Simulation summary

compound, space group, case, functional, remark, result
CrB-type CaSi, Cmcm, -2% uniaxial strain along [100], SevenNet-0 (machine-learned potential), -, "ΔE vs. the undeformed cell 1.983 meV atom⁻¹; σ (uniaxial, tension positive) -1.275 GPa"
rhombohedral Sb, R-3m, +0.5% biaxial strain in the (11-20) plane, LDA, -, "ΔE vs. the undeformed cell 0.377 meV atom⁻¹; average in-plane normal stress (+ tensile, − compressive) 0.414 GPa"
CsO, "Cmce, No. 64", under uniaxial strain of +0.75% in the [010] direction, r²SCAN, -, "ΔE vs. the undeformed cell 0.140 meV atom⁻¹; σ (uniaxial, tension positive) 0.229 GPa"
V2SrO6, "C2/m, No. 12", +2.4% biaxial strain parallel to (010), r²SCAN, -, ΔE vs. the undeformed cell 3.393 meV atom⁻¹
OsCs2O2F4, "C2/m, No. 12", "uniaxial strain ∥ [001]: +2.4%, transverse dimensions constant", SevenNet-l3i5 (machine-learned potential), -, "ΔE vs. the undeformed cell 0.645 meV atom⁻¹; σ (uniaxial, tension positive) 0.402 GPa"
AlLuMgO4, "Imma, No. 74", under uniaxial strain of +2% in the [010] direction, PBEsol, -, "ΔE vs. the undeformed cell 2.703 meV atom⁻¹; σ (uniaxial, tension positive) 3.732 GPa"
wurtzite ZnTe, P63mc, +0.75% uniaxial strain along [11-20], LDA, -, "ΔE vs. the undeformed cell 0.311 meV atom⁻¹; σ (uniaxial, tension positive) 0.537 GPa"
AlGaScN3, "P3m1, No. 156", "+1.5% equibiaxial strain in (0001), other strain components zero", vdW-DF-C09, -, "ΔE vs. the undeformed cell 7.801 meV atom⁻¹; average in-plane normal stress (+ tensile, − compressive) 8.291 GPa"
In4AlP4As, Imm2, +3% biaxial strain in the (010) plane, r²SCAN, -, "ΔE vs. the undeformed cell 19.12 meV atom⁻¹; average in-plane normal stress (+ tensile, − compressive) 3.947 GPa"
Al2GaP2As, "P3m1, No. 156", under uniaxial strain of +1% in the [11-20] direction, PET-OMAD-S (machine-learned potential), -, "ΔE vs. the undeformed cell 0.672 meV atom⁻¹; σ (uniaxial, tension positive) 1.041 GPa"
delafossite CuYO2, "R-3m, No. 166", under uniaxial strain of +1% in the [11-20] direction, LDA, -, "ΔE vs. the undeformed cell 0.739 meV atom⁻¹; σ (uniaxial, tension positive) 1.512 GPa"
RuCo2Ni2, R-3m, +1.6% biaxial strain in the (0001) plane, HISS, doubtful, "ΔE vs. the undeformed cell 5.383 meV atom⁻¹; average in-plane normal stress (+ tensile, − compressive) 3.934 GPa"
Heusler TiCo2Al, Fm-3m, "+2% uniaxial strain along [110], other dimensions held", SevenNet-l3i5 (machine-learned potential), -, "ΔE vs. the undeformed cell 3.801 meV atom⁻¹; σ (uniaxial, tension positive) 4.840 GPa"
TiSi2-type Al2Ru, -, under uniaxial strain of +1.5% in the [010] direction, mBEEF, -, "ΔE vs. the undeformed cell 2.724 meV atom⁻¹; σ (uniaxial, tension positive) 4.540 GPa"
Bi2MgTe4, "R-3m, No. 166", +3.6% [0001]/[1-100] shear strain, SevenNet-l3i5+D3(BJ) (machine-learned potential), -, ΔE vs. the undeformed cell 3.406 meV atom⁻¹; tangential stress 0.984 GPa
MgBaPH, "P6_3mc, No. 186", -2% biaxial strain parallel to (0001), PBEsol+D3(BJ)+SOC, -, "ΔE vs. the undeformed cell 6.113 meV atom⁻¹; average in-plane normal stress (+ tensile, − compressive) -2.334 GPa"